Simulation summary

* bixbyite indium sesquioxide (No. 206), pair made of a molybdenum substitutional on indium and a magnesium substitutional on indium, most stable geometry for each charge state: HSE (remark: the supercell may bias an open shell's anisotropy; not checked against measurements) change in charged-state formation energy at E$_{F}$ = VBM, q = +1, hydrostatic ΔV/V = -1.5% -131 meV, change in charged-state formation energy at E$_{F}$ = VBM, q = +1, hydrostatic ΔV/V = +1.5% 119 meV, ΔE$_{f}$ at -2% biaxial strain in the (001) plane, lowest-energy defect orientation, q = +1, E$_{F}$ = E$_{VBM}$ -193 meV, ΔE$_{f}$ at +2% biaxial strain in the (001) plane, lowest-energy defect orientation, q = +1, E$_{F}$ = E$_{VBM}$ 127 meV, change in defect formation energy at -1% strain under uniaxial stress along [110] for charge state +1, most favorable orientation, Fermi level at the VBM -35 meV, change in defect formation energy at +1% strain under uniaxial stress along [110] for charge state +1, most favorable orientation, Fermi level at the VBM 8 meV
* monoclinic gallia, pair made of a fluorine substitutional on oxygen and a beryllium substitutional on gallium, most stable geometry for each charge state: HSE (remark: the supercell may bias an open shell's anisotropy; not checked against measurements) change in charged-state formation energy at E$_{F}$ = VBM, q = +1, hydrostatic ΔV/V = -1.5% -81 meV, change in charged-state formation energy at E$_{F}$ = VBM, q = +1, hydrostatic ΔV/V = +1.5% 73 meV, change in defect formation energy at -2% biaxial strain in the (001) plane for charge state +1, with the Fermi level at the VBM -96 meV, change in defect formation energy at +2% biaxial strain in the (001) plane for charge state +1, with the Fermi level at the VBM 139 meV, formation energy change ΔE$_{form}$ at the VBM for defect charge +1 (uniaxial stress ∥ [100], -1% strain) 7 meV, formation energy change ΔE$_{form}$ at the VBM for defect charge +1 (uniaxial stress ∥ [100], +1% strain) -10 meV
* 4H-carborundum, pair made of a nitrogen substitutional on carbon and a carbon antisite on the silicon site, most stable geometry for each charge state: HSE (remark: not checked against measurements) change in charged-state formation energy at E$_{F}$ = VBM, q = +1, hydrostatic ΔV/V = -1.5% -193 meV, change in charged-state formation energy at E$_{F}$ = VBM, q = +1, hydrostatic ΔV/V = +1.5% 185 meV, change in defect formation energy at -2% biaxial strain in the (001) plane for charge state +1, with the Fermi level at the VBM -281 meV, change in defect formation energy at +2% biaxial strain in the (001) plane for charge state +1, with the Fermi level at the VBM 351 meV, change in defect formation energy at -1% strain under uniaxial stress along [100] for charge state +1, most favorable orientation, Fermi level at the VBM -98 meV, change in defect formation energy at +1% strain under uniaxial stress along [100] for charge state +1, most favorable orientation, Fermi level at the VBM 40 meV
* cubic yttrium(III) oxide (No. 206), pair made of a silicon substitutional on yttrium and a hafnium substitutional on yttrium, most stable geometry for each charge state: HSE (remark: the pair may not be bound; not checked against measurements) change in charged-state formation energy at E$_{F}$ = VBM, q = +2, hydrostatic ΔV/V = -1.5% -270 meV, change in charged-state formation energy at E$_{F}$ = VBM, q = +2, hydrostatic ΔV/V = +1.5% 250 meV, ΔE$_{f}$ at -2% biaxial strain in the (001) plane, lowest-energy defect orientation, q = +2, E$_{F}$ = E$_{VBM}$ -386 meV, ΔE$_{f}$ at +2% biaxial strain in the (001) plane, lowest-energy defect orientation, q = +2, E$_{F}$ = E$_{VBM}$ 320 meV, change in defect formation energy at -1% strain under uniaxial stress along [110] for charge state +2, most favorable orientation, Fermi level at the VBM -94 meV, change in defect formation energy at +1% strain under uniaxial stress along [110] for charge state +2, most favorable orientation, Fermi level at the VBM 33 meV